Within HSEsol, MgSnO2 (P42mc) is found to have a calculated band gap of 1.70 eV.

La2LuAl3O9 (Cmmm) (under an applied pressure of 2.5 GPa) was studied in HSE06@PBE, where its calculated band gap equals 5.02 eV.

Within GLLB-SC, Cd2ZnS2Se (Imm2) (-0.8% biaxial strain in the (010) plane) is found to have a calculated band gap of 1.90 eV.

Within HSE06@PBE, GeSiN2O (P21) (-1% [010] uniaxial strain) is found to have a calculated band gap of 5.24 eV.

When MgTe (phase not stated) is measured, the band gap is 3.5 eV (approximate). Within WC, MgTe (Fm-3m) is found to have a calculated band gap of 0.51 eV.

CSi3O8 (C2/m) was studied in r²SCAN (remark: doubtful: two programs disagree under PBEsol), where its calculated band gap equals 3.72 eV.

W2Mo2S7Se (P3m1) was studied in HSE03, where its calculated band gap equals 1.13 eV.

Bi3AlO6 (R3) was studied in PBEsol0, where its calculated band gap equals 3.94 eV.

Cd3BN3 (P4/mmm) (+1% uniaxial strain along [100]) was studied in rev-vdW-DF2, where its calculated band gap equals 0.00 eV.

Pd2GeBi (Cm) was studied in PBE, where its calculated band gap equals 0.00 eV.

La2TiCoS6 (Fm-3m) was studied in HSE06, where its calculated band gap equals 0.00 eV.

Within PBE, IrPt (Pm-3m) is found to have a calculated band gap of 0.00 eV.

Li2TaNbO6 (R3) was studied in revTPSS, where its calculated band gap equals 3.56 eV.

Hf2SnNbO8 (Amm2) was studied in revTPSS, where its calculated band gap equals 0.00 eV.

Within PBE, a sheet of PbSe (lead selenide) is found to have a calculated band gap of 1.29 eV.

Within HSE06@PBE, Ba2OI2 (Ibam) ((001) in-plane biaxial strain of -2.25%) is found to have a calculated band gap of 4.25 eV.